According to r2SCAN meta-GGA, CsLaS₂ (space group R3̄m) has a V/N of 33 Å³ per atom.
At the r2SCAN+rVV10 level, Mg₃O₆Te (space group R3̄) shows a static relative permittivity of 8.
At the r2SCAN meta-GGA level, chalcopyrite As₂CdSi (space group I4̄2d) shows a κ_L along a at 300 K (BTE, r2SCAN) of 7.97 W m⁻¹ K⁻¹, a lattice thermal conductivity along the b axis at 300 K (BTE, r2SCAN) of 7.97 W m⁻¹ K⁻¹, a phonon thermal conductivity along the c axis at 300 K from r2SCAN Boltzmann transport calculations of 7.13 W m⁻¹ K⁻¹, a Λ_50 at 300 K (phonon BTE, r2SCAN) of 242.1 nm, an isotropic average of the lattice thermal conductivity tensor at 300 K without isotopic disorder (phonon Boltzmann equation, r2SCAN meta-GGA) of 7.80 W m⁻¹ K⁻¹ and a 4-phonon to total scattering rate ratio for heat-carrying modes (phonon BTE, r2SCAN, 300 K) of 13.7 %.
At the r2SCAN, without spin-orbit coupling, at 300 K level, In₆Se₇ (space group P2₁/m) shows an electron DOS mass of 0.40 m0 and a DOS effective mass m_d* for holes of 0.47 m0.